Ru monomer on Ta(110) with a quarter of the first-layer atoms replaced by Bi
functional: r2SCAN+rVV10
remark: not checked against measurements; the adatom is metastable, as it's lower once it enters or rearranges the surface; it may sink or react before it hops; a lower route may have been missed; probably depends on the cell's size; the added element's arrangement is assumed
surface exchange barrier: 0.484 eV

initially bare Si(111), with adatoms and rest atoms (2×2), after adsorbing 11.7 Br per nm², reaction Br(g) → Br(surface), 1.53 nm² cell
functional: HSE06//r2SCAN+rVV10
remark: r2SCAN+rVV10 missed its lab check on metals; a rebuilt layer, which a real surface needn't reach; this coverage is unstable against its neighbours, or a lower structure was missed
integral reaction energy at this coverage, averaged from zero coverage: -2.71 eV

noncrystalline SiO2 surface with 4.1 OH per 100 Å², etch step (*O)3SiF + HCl(g) + NH3(g) → (*O)2SiClF + *OH + NH3(g) (HCl breaking the Si-O back bond, with NH3 as the proton's relay), Si site with initial bond lengths Si-F 1.58 Å and Si-O 1.60, 1.61, 1.63 Å, breaking the 1.63 Å bond, 1.45 nm² cell
functional: rev-vdW-DF2//r2SCAN+rVV10
remark: not checked against measurements; one patch of a glass that a learned potential made; one site of one small amorphous model; the reference surface relaxed to a lower form; the surface is metastable, as it has a lower form
E(separated products) − E(separated reactants): -0.69 eV
rxn energy (sep. reactants → sep. products, best site found): -0.74 eV
relative energy of the adsorbed product state (separated reactants = 0): -1.67 eV
desorption energy E_des of the volatile product: 0.98 eV

amorphous oxide with a metal composition of In:Ga:Zn = 10:1:1, O atom (bonded to 4 In; 2.88 Å from the defect) at an O vacancy (charge +2; the missing O was bonded to 2 In and 2 Zn; nearest metals Zn at 2.2 Å, In at 2.3 Å, In at 2.5 Å, Zn at 2.5 Å and In at 3.4 Å)
functional: r2SCAN meta-GGA
remark: not checked against measurements; a learned potential made the glass; without the cell's charged background, about 0.2 eV higher per unit of positive charge; with the core hole its sign may differ
O 1s XPS binding energy shift (initial-state approximation) referenced to the mean of all O sites in the defect-free film: 0.58 eV
initial-state ΔBE(O 1s) vs. the same atom without the defect: 0.25 eV

m-hafnium oxide, magnesium–vacancy defect pair (Mg_Hf–V_O), at the O site with 3 Hf neighbors (average distance 2.08 Å), spin moment 1 μB in the -1 charge state and 0 μB in the -2 charge state, with the -2 charge state in a metastable structure
functional: HISS + one-dimensional multiphonon theory with HSE06 coupling
remark: such values missed their lab check badly, and real capture can be far faster
direct nonradiative multiphonon electron capture cross section at T = 300 K, initial charge state -1: 2.2e-17 cm²

2H-molybdenum disulfide, carbon–carbon defect pair (C_S–C_S), 2H polytype, at the measured lattice, charge -2, D3h symmetry, local vibrational mode: the 4th highest of 4, mostly of atoms other than the defect's C and C, in a phonon gap
functional: r2SCAN meta-GGA
remark: its lab check passed, but had no case like this
harmonic vibrational frequency shift on substituting ¹³C for both ¹²C atoms of the defect: -0.5 cm^-1

amorphous LaAlO3, reaction Al-O + NH3 → Al-NH2 + H-O of one molecule with one Al-O bond, at one 1.78 Å bond picked for a low transition state, with the attacked Al bonded to 4 O, and the leaving O to 2 Al and 2 La at angles of 99°, 109° and 136° to the bond, before the molecule comes
functional: r2SCAN+rVV10
remark: a learned potential made the glass
Bader atomic charge Q of the attacked aluminum centre: 2.46 e
QTAIM charge of the leaving O atom: -1.62 e

CH3N(CH3)CH2CH2NCH3 adsorbed on the Al-terminated NiAl(100) surface
functional: rev-vdW-DF2
remark: this method missed its lab check
E_form (ref. CH4(g), NH3(g), H2(g)): 2.69 eV

4H-silicon carbide (space group #186), chlorine–fluorine defect pair (Cl_C–F_i), quasi-cubic C site, spin moment 0 μB in charge state +2 and 1 μB in charge state +1
functional: HSE06 hybrid DFT
remark: such values missed their lab check
reorganisation energy λ for q = +2, starting at the q = +1 equilibrium geometry: 0.64 eV
Huang–Rhys factor on the q = +2 potential energy surface, starting from the q = +1 structure: 13
ħΩ (charge +2, +2/+1 configuration coordinate): 47 meV
reorganisation energy λ for q = +1, starting at the q = +2 equilibrium geometry: 0.34 eV
Huang–Rhys factor on the q = +1 potential energy surface, starting from the q = +2 structure: 7.2
ħΩ (charge +1, +2/+1 configuration coordinate): 38 meV

vacancy of Pt beside an adatom of H in free-standing monolayer 1T-PtSe2
functional: HSE06 hybrid DFT
remark: the same atoms are lower as another defect; such sites, shapes and spins missed their lab check
height of the H atom above the outermost atomic plane (q = -2): 1.09 Å
QB(H) at q = -2: -0.12 e

cadmium telluride, arsenic–chlorine defect pair (As_Te–Cl_Te), charge 0, atom: Cl with 3 Cd at 2.76 to 2.80 Å, part of the defect
functional: HSE06 ΔSCF on r2SCAN geometries
remark: such values missed their lab check, which had only other elements
Cl 2p BE shift referenced to the chlorine-on-tellurium defect with charge +1: -0.25 eV

amorphous Ga2O3, Ga atom (bonded to 4 O; 3.64 Å from the defect) at an O vacancy (charge 0; the missing O was bonded to 3 Ga; nearest metals Ga at 1.6 Å, Ga at 1.6 Å, Ga at 2.7 Å, Ga at 3.1 Å and Ga at 3.6 Å)
functional: r2SCAN meta-GGA
remark: such values missed their lab check; a learned potential made the glass
quadrupole interaction constant C_Q of the ⁷¹Ga nucleus: 26.4 MHz
quadrupole asymmetry parameter η: 0.43